Calculated properties

Within r2SCAN meta-GGA, Sb2 Sc1 Zr3 (001) (space group P4mm) is found to have a specific surface energy of 1.2 J/m². Within r2SCAN meta-GGA, the (11-20) surface of Hf3MnFe8 (space group P3m1) is found to have a specific surface energy of 2.5 J/m². Within r2SCAN meta-GGA, the (001) surface of NbVO5 (space group P4/nmm) is found to have a specific surface energy of 0.3 J/m². Sb3 Sc4 (411) (space group I-43d) was studied in r2SCAN meta-GGA, where its specific surface energy equals 1.0 J/m². Within DFT (PBEsol), B4 Nb2 Ta1 (114) (space group Immm) is found to have a specific surface energy of 3.2 J/m². La1 Lu15 O16 Se8 (12-1) (space group Cm) was studied in r2SCAN meta-GGA, where its specific surface energy equals 0.7 J/m². The (01-12) surface of GaAlO3 (space group R32) was studied in r2SCAN meta-GGA, where its specific surface energy equals 1.7 J/m². Within r2SCAN meta-GGA, the (100) surface of ZrNiGe2 (space group Pbam) (no spin) is found to have a specific surface energy of 1.4 J/m². Within r2SCAN meta-GGA, Ag1 Au2 Pd8 (51-1) (space group C2/m) is found to have a specific surface energy of 1.4 J/m². N1 Ti2 Zn1 (150) (space group Cmcm) was studied in r2SCAN+rVV10, where its specific surface energy equals 2.0 J/m². Ba3 Mg1 O9 Ta2 (10-12) (space group P6_3/mmc) was studied in r2SCAN meta-GGA, where its specific surface energy equals 1.1 J/m². Li1 S3 Sr1 Y1 (11-2) (space group C2/m) was studied in r2SCAN meta-GGA, where its specific surface energy equals 0.6 J/m². Within r2SCAN meta-GGA, the (102) surface of HfMoN2 (space group Pnma) is found to have a specific surface energy of 2.1 J/m². Al2 N1 Y6 (111) (space group Fm-3m) was studied in r2SCAN+rVV10, where its specific surface energy equals 1.2 J/m². Within r2SCAN meta-GGA, Al1 Fe5 Si4 (111) (space group P4/mmm) (spin polarization neglected) is found to have a specific surface energy of 2.5 J/m². The (11-23) surface of Ta5Mo4Fe (space group R-3m) was studied in r2SCAN meta-GGA, where its specific surface energy equals 3.1 J/m².